First-principles data

At the DFT-r2SCAN level, Si: silicon with 2 C and 1 O added, and 1 Si removed, structure e55f40 shows an energy from the start of -0.62 eV.